Simulation summary

According to PET-OMAD-S (machine-learned potential), TiCu₃ (P6₃/mmc) (remark: without LO-TO splitting) has a highest optical phonon frequency at Γ of 263 cm^-1.

According to PET-OMat-S (machine-learned potential), LaCoC (P2₁/c) (remark: without LO-TO splitting) has a highest optical phonon frequency at Γ of 700 cm^-1.

At the PET-OMat-S (machine-learned potential) level, Au3In3Sn (R-3) (remark: without LO-TO splitting) shows a highest optical phonon frequency at Γ of 136 cm^-1.

According to SevenNet-0 (machine-learned potential), Sc4RuPd3 (P4/mmm) (remark: without LO-TO splitting) has a highest optical phonon frequency at Γ of 224 cm^-1.

At the rVV10 level, Mo₂SeTe₃ (P2/m) (remark: without LO-TO splitting) shows a highest optical phonon frequency at Γ of 288 cm^-1.

At the PET-MAD-S 1.6 (machine-learned potential) level, ZrWMoN2 (Cc) (remark: without LO-TO splitting) shows a highest optical phonon frequency at Γ of 630 cm^-1.

At the DFT (PBEsol) level, MgScAu₂Si₂ (P6̄m2) (remark: without LO-TO splitting) shows a highest optical phonon frequency at Γ of 341 cm^-1.

According to DFT (PBEsol), MgY2S3 (I4/mmm) (remark: without LO-TO splitting) has a highest optical phonon frequency at Γ of 317 cm^-1.

At the PET-OMat-S (machine-learned potential) level, Y₃PdZn₃Ge₂ (P6̄2m) (remark: without LO-TO splitting) shows a highest optical phonon frequency at Γ of 197 cm^-1.

At the PET-OMAD-S (machine-learned potential) level, BaIn₂Ga (Amm2) (remark: without LO-TO splitting) shows a highest optical phonon frequency at Γ of 156 cm^-1.

According to PET-OMAD-S (machine-learned potential), BaCuZn2 (R-3m) (remark: without LO-TO splitting) has a highest optical phonon frequency at Γ of 197 cm^-1.

At the MACE-MPA-0 (machine-learned potential) level, Ti4Ir3 (P-1) (remark: doubtful; without LO-TO splitting) shows a highest optical phonon frequency at Γ of 275 cm^-1.